compound	space group	theory	calculated density [g/cm³]	⟨d$_{NN}$⟩ [Å]	a-axis lattice constant [Å]	lattice constant c [Å]	average of the 11 shortest interatomic distances from the Ba site [Å]
KBaSb	P6$_{3}$/mmc, #194	r2SCAN	4.220	3.563	6.031	7.449	3.781